First-principles data

Within HSE06 hybrid DFT, orthorhombic MgHg2ZnS4 (Pmn2_1, no. 31) (carriers: electrons) is found to have a HSE06 conduction-band effective mass in the light-mass direction of 0.17 m₀, a maximum eigenvalue of the electron effective mass tensor at the HSE06 level of 0.19 m₀, an assured conduction-band density of states effective mass at the HSE06 level of 0.18 m₀, a HSE06 Fermi surface complexity factor for electrons of 0.9, an assured n-type complexity factor calculated with the HSE06 hybrid functional of 0.9 and a min[E_CB2(k) − E_CB1(k)] for k near the CBM (HSE06) of 1.17 eV.